HfTaCN (P3m1), (11-20) surface plane, film 9.3 angstroms in thickness
functional: DFT-r2SCAN
surface energy: 3.24 J/m2